Simulation summary

compound; space group; case; method; remark; result
zinc-blende InP; F-43m; Se on P's site next to a vacancy of P, charge +1, spin 1/2, about C1 symmetry, nucleus: Se with 4 In at 2.67 to 3.10 Å, part of the defect, 6.17 Å from the atom with the most spin; HSE06; this charge is never the stable one; "net spin on the atom (in its Voronoi cell) 0.017 electrons; net s spin on the atom (in its PAW sphere) 0.004 electrons; net p spin on the atom (in its PAW sphere) 0.005 electrons"
monoclinic HfO2; P21/c; La on Hf's site next to Zr on Hf's site, charge +2, spin 3/2, about C1 symmetry, nucleus: La with 7 O at 2.34 to 2.42 Å, part of the defect, 4.31 Å from the atom with the most spin; HSE06; -; "net spin on the atom (in its Voronoi cell) 0.039 electrons; net s spin on the atom (in its PAW sphere) 0.006 electrons; net p spin on the atom (in its PAW sphere) 0.027 electrons; net d spin on the atom (in its PAW sphere) 0.004 electrons; net f spin on the atom (in its PAW sphere) 0.006 electrons"
hafnium zirconate; Pc; vacancy-Ta pair (VO–TaHf), polar orthorhombic phase, Hf and Zr in alternate (001) planes, charge 0, spin 1/2, on the O site with 2 Hf and 2 Zr at a mean 2.19 Å, about C1 symmetry, nucleus: Hf with 7 O at 2.04 to 2.25 Å, 3.51 Å from the atom with the most spin; r2SCAN on HSE06 geometries; -; net spin on the atom (in its Voronoi cell) 0.003 electrons
diamond (carbon); -; substitutional Co (CoC), charge 0, spin 1/2, about C2v symmetry, nucleus: C with 4 C at 1.52 to 1.56 Å, 2.48 Å from the atom with the most spin, mean of 4 alike; r2SCAN on HSE06 geometries; -; net spin on the atom (in its Voronoi cell) -0.004 electrons
gallium mononitride; -; Fe-Cd pair (FeGa–CdGa), charge -1, spin 5/2, about Cs symmetry, nucleus: Cd with 4 N at 2.17 to 2.19 Å, part of the defect, 3.19 Å from the atom with the most spin; PBEsol on HSE06 geometries; -; net spin on the atom (in its Voronoi cell) 0.020 electrons
4H-carborundum; -; Al-Al pair (AlSi–AlSi), 4H polytype, charge 0, spin 1, on the quasi-cubic site of Si and the quasi-cubic site of Si, about Cs symmetry, nucleus: C with 3 Si at 1.85 to 1.86 Å and 1 Al at 2.00 Å, 3.15 Å from the atom with the most spin, mean of 2 alike; r2SCAN on HSE06 geometries; "the ground state is unsure; probably depends on the cell's size"; net spin on the atom (in its Voronoi cell) 0.125 electrons
β-Si3N4; P63/m; C on Si's site next to Hf on Si's site, charge -1, spin 1/2, about Cs symmetry, nucleus: Si with 4 N at 1.69 to 1.73 Å, 2.68 Å from the atom with the most spin; DD-PBE0 on HSE06 geometries; -; net spin on the atom (in its Voronoi cell) 0.026 electrons
diamond cubic Si; Fd-3m; Au on Si's site next to interstitial vanadium (V, which isn't a vacancy), charge +1, spin 1/2, about C2v symmetry, nucleus: V with 9 Si at 2.43 to 2.77 Å and 1 Au at 2.75 Å, part of the defect and with the most spin; r2SCAN on HSE06 geometries; "the ground state is unsure; may be spin-contaminated"; net spin on the atom (in its Voronoi cell) 1.948 electrons
gallium monophosphide; -; vacancy-O pair (VGa–OP), charge -1, spin 1/2, about C1 symmetry, nucleus: Ga with 4 P at 2.34 to 2.38 Å, 2.34 Å from the atom with the most spin; DD-PBE0 on HSE06 geometries; -; net spin on the atom (in its Voronoi cell) 0.006 electrons
monoclinic zirconium(IV) oxide; P2_1/c; vacancy-Al pair (VO–AlZr), charge 0, spin 1/2, on the O site with 3 Zr at a mean 2.09 Å, about C1 symmetry, nucleus: Zr with 6 O at 2.04 to 2.29 Å, 3.45 Å from the atom with the most spin; PBEsol on HSE06 geometries; -; net spin on the atom (in its Voronoi cell) 0.244 electrons
α-quartz silicon(IV) oxide; -; Hg-on-Si substitution (HgSi), charge +1, spin 3/2, about C1 symmetry, nucleus: Si with 4 O at 1.59 to 1.69 Å, 3.96 Å from the atom with the most spin; r2SCAN on HSE06 geometries; "a lower, rearranged state exists; the ground state is unsure"; net spin on the atom (in its Voronoi cell) -0.011 electrons
germanium; -; substitutional Cr (CrGe), at the measured lattice, charge 0, spin 1, about Td symmetry, nucleus: Cr with 4 Ge at 2.47 to 2.48 Å, part of the defect and with the most spin; HSE06; may be spin-contaminated; "net spin on the atom (in its Voronoi cell) 3.574 electrons; net s spin on the atom (in its PAW sphere) 0.048 electrons; net p spin on the atom (in its PAW sphere) -0.033 electrons; net d spin on the atom (in its PAW sphere) 3.391 electrons"
rutile (titanium(IV) oxide); -; Pt-on-Ti substitution (PtTi), charge -1, spin 1/2, about D2h symmetry, nucleus: Ti with 6 O at 1.91 to 2.01 Å, 2.95 Å from the atom with the most spin, mean of 2 alike; DD-PBE0 on HSE06 geometries; -; net spin on the atom (in its Voronoi cell) 0.026 electrons
tetragonal rutile tin(IV) oxide; -; C-on-O substitution (CO), charge +3, spin 1/2, about C1 symmetry, nucleus: Sn with 6 O at 1.98 to 2.29 Å, 3.16 Å from the atom with the most spin; HSE06; "this charge is never the stable one; a lower, rearranged state exists"; "net spin on the atom (in its Voronoi cell) 0.004 electrons; net s spin on the atom (in its PAW sphere) 0.002 electrons; net p spin on the atom (in its PAW sphere) 0.002 electrons; net d spin on the atom (in its PAW sphere) 0.002 electrons"
wurtzite AlN; P63mc; Hf on Al's site next to Sc on Al's site, charge -1, spin 1, about Cs symmetry, nucleus: Al with 4 N at 1.87 to 1.92 Å, 4.63 Å from the atom with the most spin; HSE06; -; "net spin on the atom (in its Voronoi cell) 0.010 electrons; net s spin on the atom (in its PAW sphere) 0.001 electrons; net p spin on the atom (in its PAW sphere) 0.001 electrons; net d spin on the atom (in its PAW sphere) 0.002 electrons"
HfSiO4; I41/amd; Ti on Hf's site next to a vacancy of O, charge -1, spin 1/2, about Cs symmetry, nucleus: O with 1 Si at 1.64 Å, 1 Hf at 2.09 Å and 1 Ti at 2.21 Å, 2.21 Å from the atom with the most spin; r2SCAN on HSE06 geometries; -; net spin on the atom (in its Voronoi cell) 0.000 electrons
bixbyite yttrium sesquioxide; -; vacancy-N pair (VY–NO), charge -1, spin 1/2, on the Y site with 6 O at a mean 2.28 Å, about C1 symmetry, nucleus: Y with 5 O at 2.14 to 2.29 Å, 3.48 Å from the atom with the most spin; r2SCAN on HSE06 geometries; this charge is never the stable one; net spin on the atom (in its Voronoi cell) 0.005 electrons
MgO; Fm-3m; Tc on Mg's site, charge +2, spin 3/2, about Oh symmetry, nucleus: Tc with 6 O at 2.02 Å, part of the defect and with the most spin; DD-PBE0 on HSE06 geometries; -; net spin on the atom (in its Voronoi cell) 2.416 electrons
alpha-aluminum(III) oxide; R-3c; Y-Ca pair (YAl–CaAl), charge 0, spin 1/2, about C1 symmetry, nucleus: Y with 8 O at 2.07 to 3.00 Å, part of the defect, 4.13 Å from the atom with the most spin; r2SCAN on HSE06 geometries; -; net spin on the atom (in its Voronoi cell) 0.012 electrons
hexagonal lanthanum sesquioxide; -; vacancy-N pair (VO–NO), charge 0, spin 1/2, on the O site with 6 La at a mean 2.73 Å and the O site with 4 La at a mean 2.39 Å, about Cs symmetry, nucleus: La with 1 N at 2.33 Å and 5 O at 2.33 to 2.84 Å, 4.09 Å from the atom with the most spin, mean of 2 alike; DD-PBE0 on HSE06 geometries; -; net spin on the atom (in its Voronoi cell) 0.115 electrons